r2SCAN run on CrB-type ThIr, Zn incorporated on the Ir sublattice, on 1 of 12 sublattice sites (remark: doubtful: the average over energy may be far from the value at the Fermi level itself, and can even change the other way) finished: DOS within ~0.4 eV of EF = 0.583 states/eV per atom
r2SCAN run on Nb3CN2 (Amm2) (remark: doubtful: the average over energy may be far from the value at the Fermi level itself, and can even change the other way) finished: DOS within ~0.4 eV of EF = 0.239 states/eV per atom
r2SCAN run on magnesium metal (Cmcm) finished: DOS within ~0.4 eV of EF = 0.374 states/eV per atom
rev-vdW-DF2 run on tantalum(IV) sulfide, neutral vacant Ta site in a sheet, supercell of 36 atoms finished: DOS within ~0.4 eV of EF = 0.382 states/eV per atom
PBEsol run on Hf2TiCN2 (P-3m1), neutral vacant Ti site, supercell of 24 atoms finished: DOS within ~0.4 eV of EF = 0.205 states/eV per atom
SCAN run on TlBi2 (P6/mmm), Ag substituting for Tl, 1 in 12 (remark: doubtful) finished: DOS within ~0.4 eV of EF = 0.385 states/eV per atom
PBEsol run on NbS (P-3m1), neutral S vacancy, 36-atom cell finished: DOS within ~0.4 eV of EF = 0.603 states/eV per atom
rev-vdW-DF2 run on MoTiSe2Te2 (P3m1), Br substituting for Se (next to 3 Ti), 1 in 8 finished: DOS within ~0.4 eV of EF = 0.457 states/eV per atom
LDA run on Ga2AsBi (R3m), Sn incorporated on the As sublattice, on 1 of 13 sublattice sites finished: DOS within ~0.4 eV of EF = 0.131 states/eV per atom
PBEsol run on Ti2CuAl (P4/mmm), neutral Cu-on-Ti antisite (next to 8 Al and 4 Ti), 32-atom cell finished: DOS within ~0.4 eV of EF = 0.991 states/eV per atom
PBE run on La5Bi3 (P6_3/mcm), neutral interstitial La, supercell of 32 atoms finished: DOS within ~0.4 eV of EF = 1.055 states/eV per atom
r2SCAN run on Ni3Sb4 (C2/m) finished: DOS within ~0.4 eV of EF = 0.490 states/eV per atom
r2SCAN run on lanthanum dodecaboride (Fm-3m), N incorporated on the B sublattice, with 8.33% nitrogen finished: DOS within ~0.4 eV of EF = 0.098 states/eV per atom
r2SCAN run on SrAlSi (P-6m2), Ga incorporated on the Al sublattice, on 1 of 8 sublattice sites finished: DOS within ~0.4 eV of EF = 0.357 states/eV per atom
PBEsol run on Ti3MoAl8 (Imm2) finished: DOS within ~0.4 eV of EF = 0.559 states/eV per atom
PBE run on Ti2CO (R-3m) finished: DOS within ~0.4 eV of EF = 0.400 states/eV per atom
r2SCAN run on ordered Si0.5Ge0.25Sn0.25 (P3m1) finished: DOS within ~0.4 eV of EF = 0.053 states/eV per atom
PBE+U run on HfWTi2O8 (Cmm2) finished: DOS within ~0.4 eV of EF = 0.239 states/eV per atom, spin polarisation in the vicinity of the Fermi level = 44.54 %, max. atomic spin moment ms = 0.746 Bohr magnetons
PBE run on La2NiPd3Zn3Ge3 (P3m1) finished: DOS within ~0.4 eV of EF = 0.463 states/eV per atom
PBEsol run on Sr2Pd3AuGe4 (C222) finished: DOS within ~0.4 eV of EF = 0.495 states/eV per atom, mixing energy relative to SrPd2Ge2 and SrAu2Ge2 in the I4/mmm structure = -0.266 meV per atom
PBE run on TiNbO4 (Cmmm) (remark: doubtful) finished: DOS within ~0.4 eV of EF = 0.487 states/eV per atom
PBEsol run on TaWTe4 (P-6m2), Sb incorporated on the Te sublattice (next to 3 Ta), with 25% antimony (remark: doubtful: the average over energy may be far from the value at the Fermi level itself, and can even change the other way) finished: DOS within ~0.4 eV of EF = 0.450 states/eV per atom
LDA run on MgCu2-type ZrZn2, neutral vacant Zr site, supercell of 24 atoms finished: DOS within ~0.4 eV of EF = 0.781 states/eV per atom
PBEsol run on Ca2Co2O5 (Pbam) finished: DOS within ~0.4 eV of EF = 0.612 states/eV per atom, spin polarisation in the vicinity of the Fermi level = -69.19 %, max. atomic spin moment ms = 1.646 Bohr magnetons